compound, space group, case, functional, result
CdMg4S2Se3, Imm2, -, r²SCAN, average volume per atom 25.3 Å3/atom
InAl3P4, R3m, -, GFN1-xTB (tight binding), average volume per atom 22.7 Å3/atom
HgS8Zn7, P3m1, -, PET-MAD-S 1.6 (machine-learned potential), elastic constant C44 25.45 GPa; Poisson's ratio (Voigt–Reuss–Hill average) 0.318; polycrystalline longitudinal sound velocity 4.882 km/s; shear sound speed (polycrystalline) 2.521 km/s; elastic Debye temperature θ_D 308.0 K
MoSiB4, P6/mmm, on the lattice of MoAlB4, OFR2, theoretical band gap 0.00 eV
Ag2Ga2SeTe3, C2, -, r²SCAN, E_form -0.38 eV per atom
Cu3TaTi4, P4/mmm, -, HSE06, E_form 0.04 eV per atom
AuMgPd2, C2/m, -, PBEsol, average volume per atom 15.5 Å3/atom
Cd6S5Se, C222, -, Stillinger-Weber (force field), min. optical phonon freq. at Γ (imag. as negative) 100.8 cm-1
FeRhAl2, P4/mmm, -, PBEsol, theoretical band gap 0.00 eV
Ge5Si3C2, R3m, -, r²SCAN, DOS within ~0.2 eV of E_F 0.093 states/eV per atom; modulus of rigidity (Hill average) 65.90 GPa; VRH Young's modulus 161.7 GPa; elastic constant C11 172.6 GPa; elastic constant C12 54.14 GPa; elastic constant C13 47.38 GPa
RuTiV2, Immm, -, PET-MAD-S 1.6 (machine-learned potential), average volume per atom 14.1 Å3/atom
CaHN, I4mm, -, r²SCAN, a-axis length 3.522 angstrom; cell length c 5.658 angstrom; ρ 2.607 g cm⁻³; average nearest-neighbor distance ⟨d_NN⟩ 1.451 angstrom; mean Ca–neighbor distance (10 nearest neighbors) 2.498 angstrom